{"compound": "3C-silicon carbide", "space_group": "F-43m", "method": "r2SCAN meta-GGA", "Si-projected mean phonon frequency [cm⁻¹]": 470, "C-projected mean phonon frequency [cm⁻¹]": 735}
{"compound": "Ag1 F6 Ru1", "space_group": "P-31c", "method": "r2SCAN meta-GGA", "Ag-projected mean phonon frequency [cm⁻¹]": 84, "Ru-projected mean phonon frequency [cm⁻¹]": 279, "F-projected mean phonon frequency [cm⁻¹]": 303}
{"compound": "Ga5 P3 S1 Se2", "space_group": "Pmm2", "method": "r2SCAN meta-GGA", "Ga-projected mean phonon frequency [cm⁻¹]": 179, "P-projected mean phonon frequency [cm⁻¹]": 321, "Se-projected mean phonon frequency [cm⁻¹]": 156, "S-projected mean phonon frequency [cm⁻¹]": 240}
{"compound": "Ba2 Ir1 O6 Sc1", "space_group": "Fm-3m", "method": "r2SCAN meta-GGA", "Ba-projected mean phonon frequency [cm⁻¹]": 109, "Sc-projected mean phonon frequency [cm⁻¹]": 259, "Ir-projected mean phonon frequency [cm⁻¹]": 202, "O-projected mean phonon frequency [cm⁻¹]": 386}
{"compound": "Ag1 Pd2 S3", "space_group": "P-3m1", "method": "r2SCAN meta-GGA", "Ag-projected mean phonon frequency [cm⁻¹]": 77, "Pd-projected mean phonon frequency [cm⁻¹]": 167, "S-projected mean phonon frequency [cm⁻¹]": 262}
{"compound": "Al1 Ga1 Se5 Sr2", "space_group": "Cmc21", "method": "r²SCAN+rVV10", "Sr-projected mean phonon frequency [cm⁻¹]": 111, "Ga-projected mean phonon frequency [cm⁻¹]": 181, "Al-projected mean phonon frequency [cm⁻¹]": 243, "Se-projected mean phonon frequency [cm⁻¹]": 137}
{"compound": "In1 La1 Rh1", "space_group": "P-62m", "method": "r2SCAN meta-GGA", "La-projected mean phonon frequency [cm⁻¹]": 92, "Rh-projected mean phonon frequency [cm⁻¹]": 86, "In-projected mean phonon frequency [cm⁻¹]": 109}
{"compound": "Al18 Mg3 Ta2", "space_group": "Fd-3m", "method": "r2SCAN meta-GGA", "Mg-projected mean phonon frequency [cm⁻¹]": 169, "Ta-projected mean phonon frequency [cm⁻¹]": 161, "Al-projected mean phonon frequency [cm⁻¹]": 239}
{"compound": "Ba2 Bi1 In1 Se5", "space_group": "Cmc21", "method": "r²SCAN+rVV10", "Ba-projected mean phonon frequency [cm⁻¹]": 84, "Bi-projected mean phonon frequency [cm⁻¹]": 78, "In-projected mean phonon frequency [cm⁻¹]": 122, "Se-projected mean phonon frequency [cm⁻¹]": 124}
{"compound": "Ca1 K1 O4 V1", "space_group": "Cmcm", "method": "r2SCAN meta-GGA", "K-projected mean phonon frequency [cm⁻¹]": 156, "Ca-projected mean phonon frequency [cm⁻¹]": 196, "V-projected mean phonon frequency [cm⁻¹]": 423, "O-projected mean phonon frequency [cm⁻¹]": 410}
{"compound": "ordered In0.25Ga0.75Se", "space_group": "P63mc", "method": "r²SCAN+rVV10", "In-projected mean phonon frequency [cm⁻¹]": 127, "Ga-projected mean phonon frequency [cm⁻¹]": 169, "Se-projected mean phonon frequency [cm⁻¹]": 149}
{"compound": "Ba2 O4 Rh1", "space_group": "I41/acd", "method": "r2SCAN meta-GGA", "Ba-projected mean phonon frequency [cm⁻¹]": 109, "Rh-projected mean phonon frequency [cm⁻¹]": 230, "O-projected mean phonon frequency [cm⁻¹]": 326}
{"compound": "hexagonal TlNiF3", "space_group": "P63/mmc", "method": "r²SCAN+U", "Tl-projected mean phonon frequency [cm⁻¹]": 53, "Ni-projected mean phonon frequency [cm⁻¹]": 227, "F-projected mean phonon frequency [cm⁻¹]": 254}
{"compound": "Li2SrSiO4", "space_group": "P3121", "method": "r2SCAN meta-GGA", "Li-projected mean phonon frequency [cm⁻¹]": 439, "Sr-projected mean phonon frequency [cm⁻¹]": 144, "Si-projected mean phonon frequency [cm⁻¹]": 585, "O-projected mean phonon frequency [cm⁻¹]": 464}
{"compound": "Br2 Cl4 Pt1 Tl2", "space_group": "I4/mmm", "method": "r²SCAN+rVV10", "Tl-projected mean phonon frequency [cm⁻¹]": 35, "Pt-projected mean phonon frequency [cm⁻¹]": 154, "Br-projected mean phonon frequency [cm⁻¹]": 116, "Cl-projected mean phonon frequency [cm⁻¹]": 182}
{"compound": "Br2 Cu3 O6 Te2", "space_group": "C2/m", "method": "r²SCAN+rVV10", "Cu-projected mean phonon frequency [cm⁻¹]": 197, "Te-projected mean phonon frequency [cm⁻¹]": 176, "Br-projected mean phonon frequency [cm⁻¹]": 87, "O-projected mean phonon frequency [cm⁻¹]": 448}
{"compound": "Ag1 Al1 Ge1 Se4", "space_group": "I-4", "method": "r²SCAN+rVV10", "Ag-projected mean phonon frequency [cm⁻¹]": 78, "Al-projected mean phonon frequency [cm⁻¹]": 312, "Ge-projected mean phonon frequency [cm⁻¹]": 198, "Se-projected mean phonon frequency [cm⁻¹]": 148}
{"compound": "Cu2ZnSiTe2Se2", "space_group": "Fmm2", "method": "r2SCAN meta-GGA", "Cu-projected mean phonon frequency [cm⁻¹]": 125, "Zn-projected mean phonon frequency [cm⁻¹]": 130, "Si-projected mean phonon frequency [cm⁻¹]": 323, "Te-projected mean phonon frequency [cm⁻¹]": 123, "Se-projected mean phonon frequency [cm⁻¹]": 154}
{"compound": "lanthanum monoxide", "space_group": "Fddd", "method": "r²SCAN+rVV10", "La-projected mean phonon frequency [cm⁻¹]": 121, "O-projected mean phonon frequency [cm⁻¹]": 322}
{"compound": "H2 K1 O3 P1 S1", "space_group": "Cm", "method": "r2SCAN meta-GGA", "K-projected mean phonon frequency [cm⁻¹]": 106, "H-projected mean phonon frequency [cm⁻¹]": 1561, "P-projected mean phonon frequency [cm⁻¹]": 564, "O-projected mean phonon frequency [cm⁻¹]": 489, "S-projected mean phonon frequency [cm⁻¹]": 234}
{"compound": "Cu1 O6 Y3", "space_group": "P-1", "method": "r2SCAN meta-GGA", "Y-projected mean phonon frequency [cm⁻¹]": 189, "Cu-projected mean phonon frequency [cm⁻¹]": 277, "O-projected mean phonon frequency [cm⁻¹]": 420}
{"compound": "O9 Pb3 Ti2 Zr1", "space_group": "Pmm2", "method": "r2SCAN meta-GGA", "Pb-projected mean phonon frequency [cm⁻¹]": 72, "Zr-projected mean phonon frequency [cm⁻¹]": 232, "Ti-projected mean phonon frequency [cm⁻¹]": 315, "O-projected mean phonon frequency [cm⁻¹]": 375}
{"compound": "Al2 C1 Te1", "space_group": "I-42d", "method": "r2SCAN meta-GGA", "Al-projected mean phonon frequency [cm⁻¹]": 309, "C-projected mean phonon frequency [cm⁻¹]": 582, "Te-projected mean phonon frequency [cm⁻¹]": 124}
{"compound": "Mn(H2PO4)2·2H2O", "space_group": "P21/c", "method": "r²SCAN+U+rVV10", "Mn-projected mean phonon frequency [cm⁻¹]": 182, "H-projected mean phonon frequency [cm⁻¹]": 1642, "P-projected mean phonon frequency [cm⁻¹]": 632, "O-projected mean phonon frequency [cm⁻¹]": 486}